Calculated properties

According to r2SCAN with HSE06 band edges, the PtGe/AlN(0001̄) metal-semiconductor junction (remark: this method failed its lab check) has an n-type barrier height of 2.56 eV and a p-type barrier height of 3.05 eV.

At the r2SCAN+rVV10 with HSE06 band edges level, Pt₂Si(112) on a Cu₃NbSe₄(110) substrate (remark: this method failed a lab check: a barrier's change between two metals on one substrate) shows an n-type barrier height of 1.14 eV and a p-type barrier height of 1.01 eV.

According to r2SCAN+rVV10 with HSE06 band edges, P63/mmc Ru(10-10) on Pm-3m SrTiO3(100) (remark: this method failed a lab check: a barrier's change between two metals on one substrate) has an n-type barrier height of 0.65 eV and a p-type barrier height of 2.69 eV. In experiments on Ru on SrTiO3, the Schottky barrier for electrons is 1.5 eV (film, approximate, internal photoemission).

At the r2SCAN with HSE06 band edges level, the ScPd/β-Ga₂O₃(001) metal-semiconductor junction (remark: this method failed its lab check) shows an n-type barrier height of -0.06 eV and a p-type barrier height of 4.24 eV.

At the r2SCAN with HSE06 band edges level, the Nb₄N₅/4H-SiC(0001) metal-semiconductor junction (remark: this method failed its lab check) shows an n-type barrier height of 1.17 eV and a p-type barrier height of 1.96 eV.

At the r2SCAN+rVV10 with HSE06 band edges level, TiAl(101) on LaScO3(001) (orthorhombic perovskite structure) shows an n-type barrier height of 1.53 eV.

According to r2SCAN with HSE06 band edges, the ScZn/AlN(0001̄) metal-semiconductor junction (remark: this method failed its lab check) has an n-type barrier height of 1.65 eV and a p-type barrier height of 3.96 eV.

At the r2SCAN with HSE06 band edges level, the WGe₂/3C-SiC(001) metal-semiconductor junction (remark: this method failed its lab check) shows an n-type barrier height of 0.36 eV and a p-type barrier height of 1.86 eV.

At the r2SCAN+rVV10 with HSE06 band edges level, Pb(111) on BaO-ended BaZrO3(001) (cubic perovskite structure) shows an n-type barrier height of 1.75 eV.

At the r2SCAN+rVV10 with HSE06 band edges level, Au(001) in contact with orthorhombic perovskite-type LaScO₃(001) shows an n-type barrier height of 3.20 eV.

At the r2SCAN+rVV10 with HSE06 band edges level, Zr₃Te(110) on a SrTiO₃(100) substrate (remark: this method failed a lab check: a barrier's change between two metals on one substrate) shows an n-type barrier height of 0.07 eV and a p-type barrier height of 3.27 eV.

According to r2SCAN+rVV10 with HSE06 band edges, Ir(001) in contact with B-type pentoxide-type Nb₂O₅(100) has an n-type barrier height of 1.14 eV.

At the r2SCAN+rVV10 with HSE06 band edges level, ScS(100) on a ZnGeO₃(0001) substrate (remark: this method failed a lab check: a barrier's change between two metals on one substrate) shows an n-type barrier height of 0.15 eV and a p-type barrier height of 4.31 eV.

At the r2SCAN with HSE06 band edges level, the V₂C/O-terminated diamond(111) metal-semiconductor junction (remark: this method failed its lab check) shows an n-type barrier height of 3.54 eV and a p-type barrier height of 1.76 eV.

At the r2SCAN with HSE06 band edges level, ScPt3 on SiGe(110) (remark: this method failed its lab check) shows an n-type barrier height of 0.77 eV and a p-type barrier height of 0.26 eV.

At the r2SCAN+rVV10 with HSE06 band edges level, the Cu(100)/monolayer arsenene junction (remark: this method failed a lab check: a barrier's change between two contacts, against spectra) shows an n-type barrier height of 0.707 eV and a p-type barrier height of 1.397 eV.

At the r2SCAN+rVV10 with HSE06 band edges level, I4/mmm WSi2(001) on Pnma Ca2Si(001) (remark: this method failed a lab check: a barrier's change between two metals on one substrate) shows an n-type barrier height of 0.63 eV and a p-type barrier height of 0.05 eV.

According to r2SCAN with HSE06 band edges, the CrB₂/6H-SiC(0001̄) metal-semiconductor junction (remark: this method failed its lab check) has an n-type barrier height of 0.66 eV and a p-type barrier height of 2.25 eV.

At the r2SCAN with HSE06 band edges level, the Hf₃Rh₅/N-terminated diamond(110) metal-semiconductor junction (remark: this method failed its lab check) shows an n-type barrier height of 2.23 eV and a p-type barrier height of 3.07 eV.

According to r2SCAN with HSE06 band edges, the TiC/4H-SiC(0001) metal-semiconductor junction (remark: this method failed its lab check) has an n-type barrier height of 1.18 eV and a p-type barrier height of 1.95 eV.

At the r2SCAN+rVV10 with HSE06 band edges level, TiH₂(101) on a LiCl(100) substrate (remark: this method failed a lab check: a barrier's change between two metals on one substrate) shows an n-type barrier height of 3.69 eV and a p-type barrier height of 4.20 eV.

At the r2SCAN with HSE06 band edges level, the HfRh/AlN(0001) metal-semiconductor junction (remark: this method failed its lab check) shows an n-type barrier height of 2.56 eV and a p-type barrier height of 3.05 eV.

At the r2SCAN with HSE06 band edges level, the YB₂/AlGaN₂(0001) metal-semiconductor junction (remark: this method failed its lab check) shows an n-type barrier height of 0.67 eV and a p-type barrier height of 3.51 eV.

At the r2SCAN+rVV10 with HSE06 band edges level, Au(111) in contact with rutile-type ZnF₂(100) shows an n-type barrier height of 1.10 eV.